Calculated properties

## HfC(100) (Fm-3m)/Ba<sub>3</sub>As<sub>14</sub>(001) (P2<sub>1</sub>/c) stack
r2SCAN+rVV10 results
smallest cross-interface atomic separation: 1.94 angstrom
interface dipole potential step ΔV: -0.390 eV

## HfSi(110) (Pnma)/PdS(101) (P4<sub>2</sub>/m) stack
r2SCAN+rVV10 results
smallest cross-interface atomic separation: 2.21 angstrom
interface dipole potential step ΔV: -1.46 eV

## Pm-3m ZrIr3(110) on Pm-3m SrTiO3(100), fit 4
r2SCAN+rVV10 results
smallest cross-interface atomic separation: 2.04 angstrom
interface dipole potential step ΔV: 0.410 eV

## PtSi(011) (Pnma)/BaAl<sub>2</sub>Te<sub>4</sub>(100) (P4/nbm) stack
r2SCAN+rVV10 results
smallest cross-interface atomic separation: 2.58 angstrom
interface dipole potential step ΔV: 0.718 eV

## RbLaS2(10-14) (R-3m) covered by C(0001) (P6_3/mmc), lattice match 2
r2SCAN+rVV10 results
smallest cross-interface atomic separation: 3.38 angstrom
interface dipole potential step ΔV: -0.296 eV

## Fe(100) (Im-3m)/KNbO<sub>3</sub>(100) (Amm2) stack, lattice match 2
r2SCAN+rVV10 results
smallest cross-interface atomic separation: 2.03 angstrom
interface dipole potential step ΔV: 1.68 eV

## I4/mmm In(001) on Fm-3m KCl(100)
r2SCAN+rVV10 results
smallest cross-interface atomic separation: 3.02 angstrom
interface dipole potential step ΔV: 0.745 eV

## Ti(0001) (P6<sub>3</sub>/mmc)/HfZrO<sub>4</sub>(102) (P2<sub>1</sub>) [ferroelectric hafnia (210)] stack
r2SCAN+rVV10 results
smallest cross-interface atomic separation: 2.04 angstrom
interface dipole potential step ΔV: 1.91 eV

## NiSb(10-10) (P6<sub>3</sub>/mmc)/LaAlO<sub>3</sub>(110) (Pm-3m) stack, lattice match 2
r2SCAN+rVV10 results
smallest cross-interface atomic separation: 2.08 angstrom
interface dipole potential step ΔV: 0.764 eV

## Pm-3m AuZn(110) on P-4m2 CdZnTe2(100) [zincblende (110)]
r2SCAN+rVV10 results
smallest cross-interface atomic separation: 2.70 angstrom
interface dipole potential step ΔV: 0.293 eV

## Sr<sub>3</sub>P<sub>4</sub>(110) (Fdd2)/InP(100) (F-43m) stack
r2SCAN+rVV10 results
smallest cross-interface atomic separation: 2.17 angstrom

## P63/mmc Re(0001) on P21 Te2O5(001)
r2SCAN+rVV10 results
smallest cross-interface atomic separation: 1.98 angstrom
interface dipole potential step ΔV: -0.466 eV